Computed values

Ag5In4 (P-1, no. 2)
functional: DFT (r2SCAN)
a: 4.292 Å
cell parameter along the b axis: 5.047 Å
c: 9.366 Å
crystallographic density Dx: 9.162 g/cm^3
average distance from each atom to its closest neighbor: 2.906 Å
shortest interatomic distance: 2.868 Å

Mg2Tl(10-10) slab (P-62m, no. 189), thickness t = 7.0 Å
functional: HSEsol
workfunction: 3.96 eV

TaW3S3Se5 (P1, no. 1), bismuth-on-tungsten substitution (BiW) (next to 1 S and 5 Se), 1-in-6 replacement
functional: r2SCAN+rVV10
ΔE_sub: 5.12 eV

Cd2SnSe3S (Cm, no. 8)
functional: DFT (r2SCAN)
orientationally averaged effective hole mass (harmonic average): 0.458 m0
Cd2SnSe4–Cd2SnS4 mixing energy (I-42m endmembers as reference): 1.696 meV/atom

Sr4SbTe2Cl(100) slab (I4/mmm, no. 139), thickness t = 16.3 Å
functional: PBEsol+D3(BJ)
electron affinity (EA): 1.96 eV

Ag3SbTe4 (C2/m, no. 12)
functional: r2SCAN+SOC
average DOS within approximately ±0.4 eV of the Fermi level: 0.420 states/eV per atom

Sr2PdAuZn2 (Pmc21, no. 26)
functional: r2SCAN+D3(BJ)
ΔEf: -0.57 eV atom⁻¹

LaVNiP2(100) slab (I-4m2, no. 119), thickness t = 5.7 Å
functional: DFT (r2SCAN)
average DOS within approximately ±0.2 eV of the Fermi level: 0.500 states/eV per atom
spin polarisation near the Fermi level: 25.53 %
largest on-site spin moment: 1.978 μB

ErTl (Pm-3m)
functional: DFT (r2SCAN)
average DOS within approximately ±0.2 eV of the Fermi level: 3.667 states/eV per atom
avg. Fermi velocity vF: 1.197 10⁵ m/s
spin polarisation near the Fermi level: -82.73 %
largest on-site spin moment: 2.697 μB

Hf2CSb (P63/mmc), (11-20) surface, 8.4 Å film
functional: hybrid DFT (HSE06)
workfunction: 4.07 eV

NbRhPt3(001) slab (Cmcm, no. 63), thickness t = 5.8 Å
functional: DFT (r2SCAN)
average DOS within approximately ±0.2 eV of the Fermi level: 0.837 states/eV per atom

Ga2SeS (Imm2)
functional: DFT (r2SCAN)
remark: doubtful
CBM effective mass: 0.48 m0

SrAs2O6(10-11) slab (P63/mcm, no. 193), thickness t = 3.9 Å
functional: DFT (r2SCAN)
ionization potential (IP): 8.09 eV

Ag8SiGe3S12 (P1, no. 1)
functional: DFT (r2SCAN)
orientationally averaged effective hole mass (harmonic average): 1.908 m0

Y4CoAg (C2/c), (010) surface, 12.1 Å film
functional: DFT (r2SCAN)
workfunction: 3.21 eV

TiPdTe4 (P-3m1), Sn substituting for Ti, 1 in 4
functional: vdW-DF2
remark: doubtful: it includes the strain energy of another functional's geometry
ΔE_sub: 1.72 eV

Nb2Pt3 (Immm, no. 71)
functional: PBEsol+DMFT
max. long-lived d moment (PM state): 0.067 μB
largest instantaneous d-shell magnetic moment: 1.721 μB
quasiparticle mass enhancement: 1.074

In5AlAs6(10-10) slab (P31m, no. 157), thickness t = 6.4 Å
functional: N12-SX
calculated VBM–CBM gap: 1.64 eV

YNbSi (P4/nmm)
functional: DFT-PBEsol
average DOS within approximately ±0.4 eV of the Fermi level: 0.823 states/eV per atom

CsK3Au2Sb2 (Pm), neutral Cs vacancy, 32-atom cell
functional: PBEsol+D3
remark: doubtful: the moment doesn't fit the electron count, so bands are partly filled on this k-mesh
net spin magnetization integrated over the cell: 0.667 μB
largest on-site spin moment: 0.105 μB

Mg6ZnGa (I4/mmm, no. 139), thallium-on-gallium substitution (TlGa), 1-in-5 replacement
functional: rVV10
remark: doubtful
average DOS within approximately ±0.4 eV of the Fermi level: 0.376 states/eV per atom

CaMgSb2 (Pmmn), neutral Sb-on-Mg antisite, 32-atom cell, from the pure elements
functional: DFT (LDA)
remark: doubtful: it includes the strain energy of another functional's geometry
energy of formation: 1.92 eV

Ba3SrCa4Bi4S2 (Amm2, no. 38)
functional: DFT (r2SCAN)
Sr2Ca2Bi2S–Ba2Ca2Bi2S mixing energy (I4/mmm endmembers as reference): 2.237 meV/atom

Sr2GaGeN (P21/m, no. 11)
functional: PET-OMat-S (machine-learned potential)
cell volume per atom: 23.9 Å^3/atom